DFT results

crystal & functional & thermodynamically stable charge state with the Fermi level at mid-gap [e] & maximum stable defect charge q$_{max}$ [e] & lowest stable charge state [e] \\
\hline
Bi on Se's site in free-standing monolayer 2H-WSe2 & dielectric-dependent range-separated hybrid r2SCAN & -1 & 1 & -1 \\
Mo-substitutional Zr in freestanding ML 2H-MoS$_{2}$ & HSE06 & -1 & 0.00 & -2 \\